Simulation summary

Within HSE06, V_In near the HfO$_{2}$/In-terminated InAs(001) interface (cation-terminated InAs(001)/HfO$_{2}$, lower face, interface 2, 1.0 Å inside the InAs, 2 As + 2 O site coordination) (remark: one site in one model; one charge is only metastable; includes a wider rearrangement of the stack; this method missed its lab check; includes rebonding) is found to have a vertical charge transition level above the InAs VBM (charge -2 → -3) of 1.09 eV, a relaxation energy after the vertical transition from charge -2 to -3 of 0.53 eV, a vertical charge transition level above the InAs VBM (charge -3 → -2) of 0.15 eV, a relaxation energy after the vertical transition from charge -3 to -2 of 0.41 eV and an offset ΔQ of the potential energy minima in the configuration coordinate diagram, -2/-3 of 7.7 amu^½ Å.